tetragonal Ti2FeH2 (#139) | DFT-PBEsol | lowest optical phonon at the zone centre (negative if imaginary): 191.7 cm⁻¹
monoclinic BiInS3 (#11) | DFT-PBEsol | lowest optical phonon at the zone centre (negative if imaginary): 40.03 cm⁻¹ | mean lattice thermal conductivity at 300 K: 1.912 W/(m K) | mean lattice thermal conductivity at 300 K with a single isotope of each element: 1.912 W/(m K)
orthorhombic W2VSi2Ge (#65) | MACE-MPA-0 (machine-learned potential) | lowest optical phonon at the zone centre (negative if imaginary): -167.0 cm⁻¹
rhombohedral TiTe2 (#160) | r2SCAN+D3(BJ) | lowest optical phonon at the zone centre (negative if imaginary): 74.29 cm⁻¹
CdHg3Te4 (I-42m), at 1 GPa | DFT-PBEsol | lowest optical phonon at the zone centre (negative if imaginary): 17.79 cm⁻¹
rhombohedral Ca2FeAgO6 (#148) | DFT-r2SCAN | lowest optical phonon at the zone centre (negative if imaginary): 42.01 cm⁻¹
hexagonal CaNi3Al2 (#191), 8 GPa | DFT-r2SCAN | lowest optical phonon at the zone centre (negative if imaginary): 32.51 cm⁻¹
triclinic AlPSSe3 (#1) | PET-OMAD-S (machine-learned potential) | lowest optical phonon at the zone centre (negative if imaginary): 50.87 cm⁻¹
Ti3Pt4 (I4/mmm), +1.6% uniaxial strain along [100], other dimensions held | MEAM (force field) | lowest optical phonon at the zone centre (negative if imaginary): 81.35 cm⁻¹
cubic Yb6LuScO2 (#225) | DFT-r2SCAN (remark: doubtful) | lowest optical phonon at the zone centre (negative if imaginary): 44.25 cm⁻¹
orthorhombic Al6P5As (#21), 2 GPa | DFT-r2SCAN | lowest optical phonon at the zone centre (negative if imaginary): 119.1 cm⁻¹ | mean lattice thermal conductivity at 300 K: 52.41 W/(m K) | mean lattice thermal conductivity at 300 K with a single isotope of each element: 52.41 W/(m K)
trigonal Ba3Bi2 (#164) | DFT-PBEsol | lowest optical phonon at the zone centre (negative if imaginary): 48.59 cm⁻¹
orthorhombic Mn3Mo (#71), -1.6% (001) biaxial strain | DFT-PBEsol | lowest optical phonon at the zone centre (negative if imaginary): 138.8 cm⁻¹
monoclinic CaWO4 (#13), -1.6% (100) biaxial strain | DFT-r2SCAN | lowest optical phonon at the zone centre (negative if imaginary): 86.80 cm⁻¹ | mean electronic relative permittivity: 3.949 | long-wavelength refractive index (mean over directions): 1.987; vs observed: unstrained CaWO4 (I41/a): electronic permittivity = 3.4 (in the basal plane); unstrained CaWO4 (scheelite, I41/a): refractive index = 1.92 (at 589 nm, mean index)
orthorhombic Rb4Li2BiSb (#38) | HSE12 | lowest optical phonon at the zone centre (negative if imaginary): 41.95 cm⁻¹
cubic CrGe4 (#229) | MACE-MPA-0 (machine-learned potential) | lowest optical phonon at the zone centre (negative if imaginary): 40.80 cm⁻¹